DFT results

## BSeF (Amm2, orthorhombic)
mBEEF results
electron effective mass m*: 0.70 m_0

## MoW2AlN4 (P3m1)
GGA-PBEsol results
DOS within ~0.2 eV of E<sub>F</sub>: 0.571 states/eV per atom
VRH shear modulus G: 80.24 GPa
Young's modulus E in the Hill approximation: 219.2 GPa
elastic stiffness c11: 368.4 GPa
elastic stiffness c12: 166.6 GPa
elastic stiffness c13: 215.9 GPa

## In2GaAsSb2 (P3m1), +0.75% biaxial strain in the (0001) plane
SevenNet-0+D3(BJ) (machine-learned potential) results
remark: without LO-TO splitting
maximum zone-center phonon frequency (no LO-TO splitting): 200 cm⁻¹

## SrAgO<sub>2</sub> (C2/m, monoclinic), under uniaxial strain of +2.4% in the [001] direction, other dimensions fixed
r²SCAN results
calculated minimum vertical band gap: 0.996 eV

## WRu<sub>4</sub>Al<sub>3</sub> (I4/mmm, tetragonal), -0.75% strain applied along the [100] axis
MS-PBEl results
DOS within ~0.2 eV of E<sub>F</sub>: 0.304 states/eV per atom

## AgCu<sub>6</sub>Si (P-6m2, hexagonal)
r²SCAN results
calculated density: 8.743 g cm⁻³
average nearest-neighbour interatomic distance: 2.544 Å
lattice parameter a: 5.180 Å
unit cell dimension c: 4.227 Å
average of the 12 shortest interatomic distances from the Ag site: 2.605 Å

## CaZrCo<sub>2</sub> (P4/mmm, tetragonal), lattice fixed to that of CaZrIr<sub>2</sub>
vdW-DF-cx results
total magnetic moment per atom: 0.14 Bohr magnetons per atom

## MgMn<sub>2</sub>Hg<sub>2</sub>Te<sub>5</sub> (Imm2, orthorhombic)
GGA-PBEsol results
remark: not the ground state
total magnetic moment per atom: 1.00 Bohr magnetons per atom

## ordered BeZn<sub>2</sub>SeTe<sub>0.5</sub>S<sub>1.5</sub> (Cm, monoclinic)
HSE results
cell volume per atom: 20.4 Å³/atom

## ordered YSb<sub>0.2</sub>As<sub>0.8</sub> (Immm, orthorhombic), lattice fixed to that of Sc<sub>5</sub>SbAs<sub>4</sub>
r²SCAN results
DOS within ~0.2 eV of E<sub>F</sub>: 0.111 states/eV per atom

## YNi<sub>2</sub> (Fd-3m, cubic)
HSE results
calculated energy gap: 0.00 eV

## ordered Mg<sub>0.5</sub>Zn<sub>0.5</sub>O (Cmmm, orthorhombic), +1.5% (001) biaxial strain, out-of-plane dimension fixed
GGA-PBEsol results
E<sub>strain</sub>: 3.669 meV/atom
average in-plane normal stress (+ tensile, − compressive): 3.384 GPa

## NbP (Pnma, orthorhombic)
HSE results
DOS within ~0.2 eV of E<sub>F</sub>: 0.301 states/eV per atom

## ordered ZrS<sub>0.5</sub>SeTe<sub>0.5</sub> (P3m1, trigonal)
optB86b-vdW results
DOS within ~0.2 eV of E<sub>F</sub>: 0.227 states/eV per atom

## yttrium manganese silicide (YMn2Si2) (I4/mmm)
r²SCAN results
total magnetic moment per atom: 0.90 Bohr magnetons per atom

## Ti<sub>5</sub>Mo<sub>3</sub> (Im-3m, cubic)
EAM (force field) results
bulk modulus B<sub>0</sub>: 154 GPa

## CaAgCu (P4/nmm, tetragonal)
MACE-MPA-0 (machine-learned potential) results
cell volume per atom: 21.8 Å³/atom

## Ni<sub>2</sub>HfGe<sub>2</sub> (I4/mmm, tetragonal)
AM05 results
lowest zone-center optical phonon frequency (negative if imaginary): 101.8 cm⁻¹

## AuIn<sub>3</sub>As<sub>2</sub>Te<sub>2</sub> (P-4m2, tetragonal)
PBEsol+D4 results
cell volume per atom: 29.8 Å³/atom

## Sc3Bi2AgSe8 (R3m)
r²SCAN results
ΔH<sub>f</sub>: -1.20 eV per atom

## Ti<sub>8</sub>Mo<sub>2</sub>NiPt (I4/mmm, tetragonal), biaxially strained by +0.75% in the (100) plane
HSE results
calculated energy gap: 0.00 eV

## TiSi2C3 (P63mc)
PET-MAD-S 1.6+D3(BJ) (machine-learned potential) results
remark: without LO-TO splitting
maximum zone-center phonon frequency (no LO-TO splitting): 875 cm⁻¹

## ZrIn<sub>6</sub> (Fm-3m, cubic)
GGA-PBEsol results
remark: without LO-TO splitting
maximum zone-center phonon frequency (no LO-TO splitting): 179 cm⁻¹

## InSbS<sub>3</sub> (C2/m, monoclinic), biaxially strained by +0.5% in the (100) plane
DD-RSH-CAM results
calculated energy gap: 1.80 eV

## ZrPtSe<sub>2</sub>Te<sub>2</sub> (P3m1, trigonal), -0.75% strain applied along the [11-20] axis
HSE06+D3(BJ) results
cell volume per atom: 23.4 Å³/atom

## fluorite-type SiO<sub>2</sub>
GGA-PBEsol results
energy difference ΔE with respect to the P41212 phase: 1121 meV/atom

## HfTa<sub>2</sub>W<sub>3</sub> (P-3m1, trigonal), lattice fixed to that of TiTa<sub>2</sub>W<sub>3</sub>
GGA-PBEsol results
DOS within ~0.2 eV of E<sub>F</sub>: 0.924 states/eV per atom
Drude plasma energy ħω_p averaged over directions: 6.916 eV
intraband plasma energy for polarisation parallel to the basal plane: 7.055 eV
c-axis unscreened plasma energy: 6.630 eV
directionally averaged resistivity–mean free path product: 6.313 10⁻¹⁶ Ω m²
basal-plane ρλ: 6.081 10⁻¹⁶ Ω m²

## PbSiCSn (R3m, rhombohedral)
HSE results
ΔH<sub>f</sub>: 0.70 eV per atom

## YSeO3F (P21/m), -1.5% uniaxial strain along [100]
GGA-PBEsol results
static relative permittivity: 8.8

## Rb<sub>2</sub>BiIO<sub>6</sub> (Fm-3m, cubic)
PBE0 results
calculated minimum vertical band gap: 3.794 eV

## MgZnCdO<sub>3</sub> (P1, triclinic)
r²SCAN results
harmonic average of the effective mass of holes over crystal directions: 0.801 m_0
highest phonon frequency at q = 0 for the cell used in the calculation: 551.5 cm⁻¹
ΔE<sub>mix</sub> vs. Cc MgZn<sub>2</sub>O<sub>3</sub> and Cc MgCd<sub>2</sub>O<sub>3</sub>: 7.246 meV/atom

## ordered K<sub>0.5</sub>Na<sub>0.5</sub>Mg<sub>0.25</sub>Zn<sub>0.75</sub>P (Fmm2, orthorhombic)
DFT-LDA results
calculated minimum vertical band gap: 0.984 eV